With HSE06, we obtain for orthorhombic In3GaF6 [Fmmm] a clamped-ion dielectric permittivity ε(∞) of 4.36, a refr. index of 2.09, a n_max − n_min of 0.478, a normal-incidence reflectivity from ε_∞ of 0.124 and an α_el of 22.4 Å³ per formula unit.
With HSE06, we obtain for monoclinic NaNi(SO4)F [C2/c] a clamped-ion dielectric permittivity ε(∞) of 2.55, a refr. index of 1.60, a n_max − n_min of 0.040, a normal-incidence reflectivity from ε_∞ of 0.053 and an α_el of 7.36 Å³ per formula unit.
With r2SCAN, we obtain for orthorhombic strontium zirconium trioxide [Cmcm] (remark: has imaginary modes) a clamped-ion dielectric permittivity ε(∞) of 4.24, a refr. index of 2.06, a n_max − n_min of 0.016, a normal-incidence reflectivity from ε_∞ of 0.120, an α_el of 8.63 Å³ per formula unit and a highest LO frequency of the IR-active modes of 725 cm⁻¹.
Calculations on orthorhombic BiSc2IrO8 [Cmmm] with r2SCAN and HSE06 yield a clamped-ion dielectric permittivity ε(∞) of 6.18, an ionic contribution to the dielectric constant of 15.1, a refr. index of 2.49, a n_max − n_min of 0.645, a normal-incidence reflectivity from ε_∞ of 0.182 and an α_el of 22.2 Å³ per formula unit.
With r2SCAN, we obtain for monoclinic scandium orthoniobate [C2/c] a clamped-ion dielectric permittivity ε(∞) of 5.16, an ionic contribution to the dielectric constant of 23.4, a refr. index of 2.27, a n_max − n_min of 0.165, a normal-incidence reflectivity from ε_∞ of 0.151 and an α_el of 9.12 Å³ per formula unit.
Calculations on InAl2As3 [Cc] with HSE06 yield a clamped-ion dielectric permittivity ε(∞) of 9.00, a refr. index of 3.00, a n_max − n_min of 0.025, a normal-incidence reflectivity from ε_∞ of 0.250 and an α_el of 25.3 Å³ per formula unit.
With HSE06, we obtain for perovskite calcium hafnium sulfide a clamped-ion dielectric permittivity ε(∞) of 6.94, a refr. index of 2.64, a n_max − n_min of 0.082, a normal-incidence reflectivity from ε_∞ of 0.202 and an α_el of 17.3 Å³ per formula unit.
With HSE06, we obtain for Ag3VTe4 [P-43m] a clamped-ion dielectric permittivity ε(∞) of 7.17, a refr. index of 2.68, a n_max − n_min of 0.000, a normal-incidence reflectivity from ε_∞ of 0.208 and an α_el of 40.5 Å³ per formula unit.
With HSE06, we obtain for tetragonal GaAlTeO6 [P4_2nm] a clamped-ion dielectric permittivity ε(∞) of 3.66, a refr. index of 1.91, a n_max − n_min of 0.079, a normal-incidence reflectivity from ε_∞ of 0.098 and an α_el of 10.1 Å³ per formula unit.
Calculations on tetragonal La3Si6N11 [P4bm] with r2SCAN yield a clamped-ion dielectric permittivity ε(∞) of 5.12, an ionic contribution to the dielectric constant of 9.00, a refr. index of 2.26, a n_max − n_min of 0.074, a normal-incidence reflectivity from ε_∞ of 0.150 and an α_el of 34.8 Å³ per formula unit.
With HSE06, we obtain for trigonal YScWO6 [P-31c] a clamped-ion dielectric permittivity ε(∞) of 4.17, a refr. index of 2.04, a n_max − n_min of 0.166, a normal-incidence reflectivity from ε_∞ of 0.117 and an α_el of 14.1 Å³ per formula unit.
With HSE06, we obtain for rhombohedral AgSbS3 [R-3] a clamped-ion dielectric permittivity ε(∞) of 8.39, a refr. index of 2.90, a n_max − n_min of 0.609, a normal-incidence reflectivity from ε_∞ of 0.237 and an α_el of 18.6 Å³ per formula unit.
With HSE06, we obtain for MgVSi2O6 [C2/c] a clamped-ion dielectric permittivity ε(∞) of 2.90, a refr. index of 1.70, a n_max − n_min of 0.016, a normal-incidence reflectivity from ε_∞ of 0.068 and an α_el of 10.3 Å³ per formula unit.
With HSE06, we obtain for tetragonal FePtInO6 [P4_2nm] a clamped-ion dielectric permittivity ε(∞) of 13.0, a refr. index of 3.61, a n_max − n_min of 0.237, a normal-incidence reflectivity from ε_∞ of 0.320 and an α_el of 19.7 Å³ per formula unit.
Calculations on orthorhombic KAg2TaSe4 [Ama2] with HSE06 yield a clamped-ion dielectric permittivity ε(∞) of 4.79, a refr. index of 2.19, a n_max − n_min of 0.109, a normal-incidence reflectivity from ε_∞ of 0.139 and an α_el of 31.1 Å³ per formula unit.
Calculations on monoclinic K2ZnP4O12 [Cc] with r2SCAN yield a clamped-ion dielectric permittivity ε(∞) of 2.44, an ionic contribution to the dielectric constant of 4.82, a refr. index of 1.56, a n_max − n_min of 0.009, a normal-incidence reflectivity from ε_∞ of 0.048 and an α_el of 20.1 Å³ per formula unit.